- trigonal RhCu3Al6 (space group P3m1): DFT-r2SCAN color coordinate L* 77, CIELAB a* 0.00, b* (CIELAB color) -3, C* (CIELAB color) 3
- rhombohedral Ba3Pd7B2 (space group R-3m): DFT-r2SCAN color coordinate L* 72, CIELAB a* 2, b* (CIELAB color) -2, C* (CIELAB color) 3
- tetragonal Ca4Pd3Au (space group P4/mmm): DFT-r2SCAN color coordinate L* 85, CIELAB a* 3, b* (CIELAB color) 11, C* (CIELAB color) 11
- CaIr2Zn3 (space group P6/mmm): DFT-r2SCAN color coordinate L* 80, CIELAB a* 3, b* (CIELAB color) 13, C* (CIELAB color) 13
- orthorhombic BaMgAl2Sn (space group Imm2): DFT-r2SCAN color coordinate L* 79, CIELAB a* -1, b* (CIELAB color) -3, C* (CIELAB color) 3
- Sc6Ge2PS3 (space group C2/m): DFT-r2SCAN color coordinate L* 70, CIELAB a* 0.00, b* (CIELAB color) 5, C* (CIELAB color) 5
- Sc4AsSe2S (space group P2/m): DFT-r2SCAN color coordinate L* 52, CIELAB a* 11, b* (CIELAB color) -5, C* (CIELAB color) 12
- tetragonal SrAg2Al2 (space group P4/nmm): DFT-r2SCAN color coordinate L* 88, CIELAB a* -1, b* (CIELAB color) 6, C* (CIELAB color) 6